Compound & Space group & Case & Theory & Remark & Result \\
\hline
TaZr5C4Si2 & P-3m1 & - & DFT (PBE) & - & electronic DOS in a window of about ±0.4 eV centered on the Fermi energy 0.279 states/eV per atom \\
Hf5N5O2 & C2/m & -1.6% biaxial strain in the (001) plane & DFT (PBE) & - & electronic DOS in a window of about ±0.4 eV centered on the Fermi energy 0.103 states/eV per atom; E(ε) − E(0) 10.33 meV atom⁻¹; average of the two in-plane principal stresses (tension taken as positive) -8.833 GPa \\
Ir5NiGe3Si3 & No. 44 & on the lattice of Co5NiGe3Si3 & DFT (PBEsol) & - & electronic DOS in a window of about ±0.4 eV centered on the Fermi energy 0.522 states/eV per atom \\
WSTe & No. 6 & - & PBE+D3(BJ) & - & electronic DOS in a window of about ±0.4 eV centered on the Fermi energy 0.299 states/eV per atom \\
Mg2CdCo3O6 & No. 146 & - & DFT (PBEsol) & not the ground state & electronic DOS in a window of about ±0.4 eV centered on the Fermi energy 0.494 states/eV per atom; spin polarization near the Fermi level -89.91 %; largest on-site spin moment 2.335 μB \\
K2NiF4-type La2CoO4 & - & spins ferromagnetic & DFT (PBEsol) & doubtful: the average over energy may be far from the value at the Fermi level itself, and can even change the other way & electronic DOS in a window of about ±0.4 eV centered on the Fermi energy 0.328 states/eV per atom \\
PtMoS4 & Imma & - & SCAN & - & electronic DOS in a window of about ±0.4 eV centered on the Fermi energy 0.526 states/eV per atom \\
Pd6Si2Ge & No. 143 & - & DFT (PBEsol) & - & electronic DOS in a window of about ±0.4 eV centered on the Fermi energy 0.206 states/eV per atom; energy relative to the ordered P-6 structure 18.04 meV atom⁻¹ \\
ZrTaC2 & No. 164 & - & DFT (PBE) & - & electronic DOS in a window of about ±0.4 eV centered on the Fermi energy 0.258 states/eV per atom \\
ordered SnS0.5SeTe0.5 & No. 164 & - & DFT (PBEsol) & - & electronic DOS in a window of about ±0.4 eV centered on the Fermi energy 0.473 states/eV per atom \\
SrLa2Sn3O9 & P-3m1 & at 10 GPa & r2SCAN meta-GGA & - & electronic DOS in a window of about ±0.4 eV centered on the Fermi energy 0.462 states/eV per atom \\
LaAl2B & P6222 & -1% uniaxial strain along [11-20] & DFT (PBEsol) & - & electronic DOS in a window of about ±0.4 eV centered on the Fermi energy 0.480 states/eV per atom \\